rev-vdW-DF2 on r2SCAN+rVV10 geometries run on standard-density a-SiO2 network prepared by the bond-switch technique, one He atom (remark: not checked against measurements; the glass is a bond-switching model) finished: solution energy at the most stable site (relative to the free gas, negative if bound, median of 5 cells) = -0.05 eV